When AuGeLaZn₂ in No. 107 is calculated with r2SCAN, the imaginary dielectric function ε2 (interband only) at 0.5 eV is 25, the imaginary dielectric function ε2 (interband only) at 0.75 eV is 22, the imaginary dielectric function ε2 (interband only) at 1 eV is 15, the imaginary dielectric function ε2 (interband only) at 1.25 eV is 16, the imaginary dielectric function ε2 (interband only) at 1.5 eV is 25 and the imaginary dielectric function ε2 (interband only) at 2 eV is 23.